Compound	Space group	Case	measured	Theory	Remark	Result
Ca8Co	Fm-3m	-1.5% uniaxial strain along [110]	-	LDA	doubtful	density of electronic states g(E) within roughly 0.2 eV on either side of the Fermi level 0.807 states/eV per atom
NiAl	No. 12	-1.5% biaxial strain in the (001) plane	-	r²SCAN	-	longest Ni bond length in the first coordination shell 2.783 Å; ε_⊥ (normal to the (001) plane) 1.035 %
K6Na6BiAs3	Cm	-	-	WC	doubtful: it includes the strain energy of another functional's geometry	formation energy from the elements -0.44 eV atom⁻¹
Cd2KGe2As3	No. 166	-	-	vdW-DF-cx	-	formation energy from the elements -0.04 eV atom⁻¹
AgAuIn4	Pmma	-	-	PBEsol	-	density of electronic states g(E) within roughly 0.4 eV on either side of the Fermi level 0.324 states/eV per atom
Sn2S3Se	No. 12	-	-	r2SCAN+D3(BJ)	-	volume 24.1 Å³/atom
L12 Pd3Ti	-	+2.4% biaxial strain in the (111) plane, other dimensions held	-	SevenNet-l3i5 (machine-learned potential)	without LO-TO splitting	ω_max(Γ) 200 cm-1
wurtzite CdSe	No. 186	+2.4% uniaxial strain along [1-100], other dimensions held	unstrained CdSe (wurtzite, P63mc): electron mass 0.13 m_e (300 K)	mBJ	-	electron band mass 0.17 m0